First-principles data

r2SCAN+rVV10 with HSE06 band edges run on Be(0001)–AlN(11−20) interface finished: Schottky barrier Φ_n = 2.83 eV